Simulation summary

harmonic transition-state theory on rev-vdW-DF2 gives the reaction CCCH2CH2CHO* → CCCH2CH2CO* + H* on Ir(100) (remark: this method missed its lab check on barriers) a log10 of the forward rate constant in s⁻¹ (200 °C) of 13.0, a log10 of the forward rate constant in s⁻¹ (300 °C) of 13.1, a log10 of the forward rate constant in s⁻¹ (400 °C) of 13.1 and a log10 of the backward rate constant in s⁻¹ (300 °C, per site at unit coverages) of 5.6.
HSE06 ΔSCF gives an Al atom (bonded to 4 O at 1.79 to 1.89 Å and 1 F at 1.83 Å; bonded to the added F; 1.4 Å into the amorphous Al2O3 from the interface) at a Ga dangling bond (backed by three As) with added F (charge 0; 0.6 Å into the In0.5Ga0.5As from the interface) in a stack of Al₂O₃/In₀.₅Ga₀.₅As(110) interface (remark: atoms' shifts narrowly missed their lab check; one small model of the interface; the alloy is an ordered stand-in; the frozen core made Al's shifts 12% off in test molecules) a core-level Al 2p binding-energy shift (relative to the mean line inside the amorphous Al2O3 without the defect) of -0.24 eV.
HSE06 gives the point defect Fe_Y in YAG (YAG) (remark: a charge may not be stable; the carriers may be the host's own; this method missed its lab check) a lowest stable charge of -2 e.
PBEsol gives the band of the Si-O stretch of O bonded to Hf and Si (mixed with the C-C stretch of CH3 bonded to C; one mode per cell) at the reacting site after the step O-H* + Hf(NEt2)4 → O-Hf(NEt2)3* + HNEt2 on SiO₂(101) (α-cristobalite, 4.9 single silanols/nm²) (cell covering 1.6 square nanometres) (remark: not checked against measurements; the product may have lower forms) an infrared intensity (per cell, field normal to the surface) of 180 km/mol.
G0W0@ωB97X-D3(BJ)//ωB97X-D3(BJ) gives gaseous C6H5I (name: iodobenzene) a binding energy of occupied level 13 (counted from the highest, with levels of like energy grouped) of 19.4 eV.
TASK predicts that N on O's site near the interface of amorphous Al2O3 on amorphous InGaZnO4 (2.7 Å into the amorphous InGaZnO4 from interface 2, at a site bonded to 1 Ga + 2 In + 1 Zn) (remark: one site in one model; includes a wider rearrangement of the stack; the same calculation in HSE06 missed its lab check) has an effective correlation energy U (charge +1) of -0.21 eV and an effective correlation energy U (charge 0) of -0.52 eV.
rev-vdW-DF2//r2SCAN+rVV10 predicts that Zr(NEtMe)4 adsorbed on a free monolayer of MoS2, with one top S in 16 missing (coverage 0.72 per nm², intact) (remark: not checked against measurements; the gap nearly closes, so it's sensitive to the cell and method) has an adsorption energy (negative if bound) of -0.94 eV.
ωB97X-D3(BJ) predicts that gaseous MnCp(CO)(NCMe)⁻ (quartet, rearranged, anion of: (acetonitrile)(carbonyl)(cyclopentadienyl)manganese) (remark: a ground state's spin is unsure) has a zero-point energy of 3.710 eV.
RPBE//r2SCAN+rVV10 gives the etch step ClF3(g) → ClF2 (near the surface, with no covalent bond to it) + F (on 1 Se), where the ClF2 is held as an anion (ClF3 breaking its Cl-F bond) on monolayer WSe2 (computational cell spanning 1.51 nm² in the surface plane) (remark: not checked against measurements) an activation barrier (from the adsorbed state) of 0.04 eV, a transition-state energy (relative to the separated reactants) of 0.03 eV and a reverse barrier of 0.13 eV.
r2SCAN on HSE06 geometries predicts that a Hᵢ-Si_Ga pair in gallium phosphide (GaP) (charge +1, spin 1/2, about C3v symmetry, nucleus: H with 1 P at 1.62 Å and 1 Si at 1.63 Å, part of the defect, 1.62 Å from the atom with the most spin) (remark: this charge is never the stable one) has an isotropic ¹H hyperfine coupling a of -67.6 MHz, an axial ¹H hyperfine coupling b (A∥ = a + 2b) of 26.9 MHz and a net spin on the atom (in its Voronoi cell) of 0.145 electrons.
ωB97X-D3(BJ) predicts that gaseous S(NMe2)2⁺ (doublet, cation of: bis(dimethylamido)sulfur) has a Hirshfeld charge on the S atom of 0.33 e, a least positive Hirshfeld charge on one dimethylamido ligand of 0.23 e, a most positive Hirshfeld charge on one dimethylamido ligand of 0.43 e, a Hirshfeld spin population on the S atom of 0.39, a lowest Hirshfeld spin population on one dimethylamido ligand of 0.05 and a highest Hirshfeld spin population on one dimethylamido ligand of 0.55.
HSE06 on r2SCAN geometries predicts that an O atom (bonded to 1 In and 2 Ga; 3.92 Å from the defect) at an O vacancy with one H 3.6 Å away (charge -1; as H on metal; the missing O was bonded to 2 In and 1 Zn; the metals nearest to the vacant site are In at 1.6 Å, In at 2.1 Å, In at 2.2 Å, Zn at 2.6 Å and Zn at 3.1 Å) in amorphous mixed oxide of indium, gallium and zinc in the atomic proportions 3:1:1 (remark: such values missed their lab check; a learned potential made the glass; it may ionize in a larger cell; metals trap two of the electrons, and in HSE06 such forms are almost never as stable as charge +1) has a quadrupole coupling C_Q of ¹⁷O of 3.41 MHz.
PBEsol predicts that Mn diffusion along the coincidence-site-lattice interface between Rh(111) and β-Si₃N₄(0001) (25:3 heterointerface supercell, azimuthal angle 30°, misfit strain of 2% and 2% accommodated in Si₃N₄) (remark: the same calculation in r2SCAN missed its lab check; an idealized interface) has a migration barrier of the pair of substitutional Mn and a vacancy on Rh sites (along [-101]) of 2.33 eV, a migration barrier of the pair of substitutional Mn and a vacancy on Rh sites (along [1-21]) of 2.33 eV, a migration barrier of the Mn interstitial or interstitialcy (along [-101]) of 2.32 eV and a migration barrier of the Mn interstitial or interstitialcy (along [1-21]) of 2.32 eV.
PBEsol on HSE06 geometries gives a Li_Ga-Be_Ga pair in beta-gallium oxide (C2/m, monoclinic) (charge -2, spin 1/2, on the Ga site with 4 O at a mean 1.84 Å and the Ga site with 6 O at a mean 2.00 Å, about C1 symmetry, nucleus: Ga with 4 O at 1.82 to 1.86 Å, 3.57 Å from the atom with the most spin) (remark: the isotropic part lacks core polarization) an isotropic ⁶⁹Ga hyperfine coupling a of -13.1 MHz and an axial ⁶⁹Ga hyperfine coupling b (A∥ = a + 2b) of 0.52 MHz.
RPBE//rev-vdW-DF2 predicts that the reaction Mo(CH2CHCH2)Cp(CO)2* + O* → Mo(cyclo[CCHCHCHCH])(CH2CHCH2)(CO)2* + OH* on Mo(321) precovered with 10.8 O per nm² (1.67 nm² of surface per periodic cell) (remark: it binds differently on the clean surface; the clean surface's cell may differ in width) has an energy of the transition state less that on the clean surface, both relative to the gas of 2.91 eV.
harmonic transition-state theory on r2SCAN+rVV10//rev-vdW-DF2 predicts that the reaction HCHO* → CH2* + O* on Rh(111) precovered with 1.9 (EtCp) per nm² (1.57 nm² cell) (remark: the same calculation in rev-vdW-DF2 missed its lab check on clean surfaces' barriers; the slab's lower magnetic state isn't used) has a log10 of the forward rate constant in s⁻¹ (200 °C) of 1.4, a log10 of the forward rate constant in s⁻¹ (300 °C) of 3.5, a log10 of the forward rate constant in s⁻¹ (400 °C) of 4.9 and a log10 of the backward rate constant in s⁻¹ (300 °C, per site at unit coverages) of 0.8.
RPBE gives substitutional Mo on the Al site at the Σ3 (112)[1-10] symmetric tilt grain boundary of CsCl-type IrAl (solute coverage of one atom per 0.88 nm²) (remark: not checked against measurements) a segregation energy from a substitutional site in bulk IrAl (negative if bound) (most stable site) of -0.96 eV.
PBE0-D3(BJ)/SMD//B3LYP-D4 predicts that the aqueous cleavage of the Si-N bond of Si(NH2)2(OH)-NHSiH3 (a cluster model of silicon nitride) by OH⁻ (2 further explicit waters, etchant at 1 mol/L, an alternative to the lowest path found, associative path) (remark: this method missed its lab check; ωB97M-V's Si-N barriers are far below those from measured etch rates) has a Gibbs energy barrier at 25 °C (largest rise from the reactants or any minimum reached first) of 67.7 kJ/mol.
r2SCAN on r2SCAN+rVV10 geometries gives reacted Si2H6 (split into 2 × SiH (on Pt) and 4 × H (on Pt)) on clean (111) surface of platinum (surface coverage 0.94 nm⁻²) (remark: other products may be lower) a work function with the adsorbate of 4.89 eV.
scalar-relativistic CCSD(T) gives the isolated neutral Lu–Lu diatomic system (lowest-energy state found, with respect to the isolated atoms) (remark: not checked against measurements) an interaction energy (1.1 Å apart) of 154.2 eV, an interaction energy (1.2 Å apart) of 97.49 eV, an interaction energy (1.3 Å apart) of 62.64 eV, an interaction energy (1.4 Å apart) of 40.81 eV, an interaction energy (1.5 Å apart) of 26.96 eV and an interaction energy (1.6 Å apart) of 18.06 eV.
r2SCAN gives an O atom (bonded to 3 In; 3.13 Å from the defect) at an O vacancy with one H 3.1 Å away (charge -1; as H on metal; the missing O was bonded to 3 In; the metals nearest to the vacant site are In at 1.5 Å, In at 2.1 Å, In at 2.4 Å, Zn at 2.4 Å and In at 3.6 Å) in amorphous InZnO_x (In/Zn = 2/1) (remark: such values missed their lab check; a learned potential made the glass; it may ionize in a larger cell; metals trap two of the electrons, and in HSE06 such forms are almost never as stable as charge +1; includes a lasting rearrangement of the glass) a quadrupole coupling C_Q of ¹⁷O of -4.89 MHz and a field-gradient asymmetry η of 0.71.
HSE06 gives O_i near the SiO₂/GaN interfaces (polar faces of GaN) (0.2 Å into the GaN from interface 1, the Ga face, (0001), of GaN against SiO2, bonded to 2 Ga + 1 N at charge +2, bonded to 3 Ga at charge -2) (remark: one site in one model; this method missed its lab check) an isotropic O-17 hyperfine coupling of the atom with the most spin (charge state -1) of -32.7 MHz.
HSE06 predicts that an O vacancy with added S near the interface of amorphous La2O3 on amorphous SiO2 (1.8 Å into the amorphous La2O3 from interface 1) (remark: one site in one model; the defect moves or rebonds away from this site; includes a wider rearrangement of the stack; an unsure charge correction; its depth differs with its charge; this method missed its lab check) has a transition level above valence band of amorphous La2O3 (+2/0) of 2.45 eV.
DD-PBE0 on HSE06 geometries gives a V_O-Nb_Zr pair in m-zirconia (charge -1, spin 1, on the O site with 4 Zr at a mean 2.21 Å, about C1 symmetry, nucleus: Zr with 6 O at 2.01 to 2.32 Å, 3.3 Å from the atom with the most spin) (remark: hardly checked against measurements for such a metal; the isotropic part is numerically unsure by about 3 MHz; the isotropic part lacks core polarization) an isotropic ⁹¹Zr hyperfine coupling a of 6.91 MHz.
r2SCAN on r2SCAN+rVV10 geometries gives an N atom (in C6H18N3Si; bonded to 2 C and Si, and to Ta of the surface; one of 2 alike) of reacted SiH(NMe2)3 (split into C6H18N3Si (on Ta) and H (on Ta)) on clean (110) surface of tantalum (surface coverage 0.81 nm⁻²) (remark: other products may be lower) a Bader charge of N (ground state) of -1.51 e, a Bader charge of N (with the core hole, counting its charge) of -1.33 e, an adsorbate's gain of Bader electrons with the core hole (which overstates the charge transfer) of 0.57 and a range of the initial-state N 1s shifts over the like atoms (highest less lowest) of 0.06 eV.
PBEsol gives the band of the twist of NH2 bonded to Hf and Si (mixed with the rock of NH2 bonded to Hf and Si; the lower in wavenumber of 2 such; 2 modes per cell) at the reacting site after the step N-HfCl3* + N2H4 → N-HfCl2(NHNH2)* + HCl (earlier: HfCl4 binds at N-H and loses Cl as HCl) on β-Si₃N₄(0001) surface terminated with 6.0 NH₂ and 6.0 NH per nm² (cell covering 1.5 square nanometres) (remark: not checked against measurements; the product may have lower forms; rough, from few k-points) an infrared intensity (per cell, summed over both in-plane directions) of 200 km/mol.
r2SCAN+rVV10 predicts that polar orthorhombic HfO₂ (space group 29) with cation-site Y at 6.25% and compensating O vacancies on 1.56% of the O sublattice ((001) film, equibiaxial strain -1%, one SQS realization, cell contents Hf₃₀Y₂O₆₃) has a mean Bader charge of Hf of 2.73 e.
PBEsol on HSE06 geometries gives the point defect Ni_Si in zinc blende Si₀.₅Ge₀.₅ (F-43m, cubic) (an ordered alloy, charge -2, spin 1, about C3v symmetry, nucleus: Ni with 4 Ge at 2.33 Å, part of the defect and with the most spin) (remark: transition-metal guests' couplings missed their lab check; not a gapped ground state in this method; the orbital term is left out, and may be large) an axial ⁶¹Ni hyperfine coupling b (A∥ = a + 2b) of 3.46 MHz.
CCSD(T)//ωB97X-D3(BJ) predicts that the gas-phase dissociative ionization e⁻ + GeH3(NHtBu) → GeH2(NHtBu)⁺ + H + 2 e⁻ (remark: not checked against measurements) has a thermochemical threshold energy at 0 K of 9.77 eV.
r2SCAN-D4//ωB97X-D3(BJ) predicts that the gas-phase ligand-exchange reaction TaH(CH₃)₂Cl₂ + AlH₃ → TaH₂(CH₃)Cl₂ + AlH₂(CH₃) (remark: not checked against measurements) has a transition-state enthalpy at 298 K (relative to the separated reactants, singlet path, step 2 of 2) of -44.0 kJ/mol.
ωB97M-V/SMD//B3LYP-D4 gives the aqueous cleavage of the Si-P bond of Si(OH)3-PH2 (a cluster model of phosphorus-doped silicon) by F⁻ (3 further explicit waters, etchant at 1 mol/L, associative path) (remark: this method missed its lab check; the change with temperature is unreliable) a Gibbs energy barrier at 80 °C (largest rise from the reactants or any minimum reached first) of 45.3 kJ/mol and a log10 of the Eyring rate per bond in s⁻¹ (80 °C, 1 mol/L of etchant) of 6.2.
r2SCAN+rVV10 gives the reaction B-O + HBr → B-Br + H-O of one molecule with one B-O bond in borophosphosilicate glass with three B and two P to 14 Si (modelled as Si28B6P4O75) (at one 1.38 Å bond picked as typical, with the attacked B bonded to 3 O, and the leaving O to 1 B and 1 P at an angle of 142° to the bond, before the molecule comes) (remark: the glass is a bond-switching model) a Bader charge of the attacked B of 2.43 e and a Bader charge of the leaving O of -1.59 e.